With r2SCAN+D4, we obtain for Ga$_{2}$AlBP$_{4}$ [Amm2] (ε = -4.5% along [010], all other strain components zero) (remark: doubtful) a one-third of the trace of the high-frequency dielectric tensor of 9.251 and an isotropically averaged refractive index n(λ → ∞) of 3.042.

Calculations on MoW$_{2}$AlN$_{4}$ [P3m1] with mBEEF yield a mean density of states in a window of roughly ±0.2 eV centred on E$_{F}$ of 0.542 states/eV per atom.

With PBEsol, we obtain for Ni4Au [R-3m] (at 6 GPa) a volume per atom of 11.7 A^3/atom.

With r²SCAN, we obtain for Ge$_{4}$SSe$_{3}$ [Pmmm] an incompressibility of 64 GPa.

With LDA, we obtain for TeSe2 [R-3m] (+0.5% uniaxial strain along [1-100]) a volume per atom of 26.7 A^3/atom.

Calculations on Sr$_{2}$Cd$_{3}$O$_{5}$ [Cmmm] with HSE06 (remark: doubtful) yield a theoretical electronic band gap of 0.55 eV.

Calculations on TiW2RuN4 [P-3m1] with PBEsol yield a lowest zone-center optical phonon frequency (negative if imaginary) of 46.20 cm-1.

With r2SCAN+SOC, we obtain for W$_{8}$Hg [I4/mmm] a volume per atom of 16.4 A^3/atom.